Calculated properties

Task: estimate the r2SCAN meta-GGA result for VRu3Si2 [P4/mmm, tetragonal].
Answer: shear modulus μ 127 GPa, elastic modulus 329 GPa, Poisson ratio (ν) 0.30, ρ 8.94 g/cm3, incompressibility K 273 GPa and elastic anisotropy (universal index) 0.18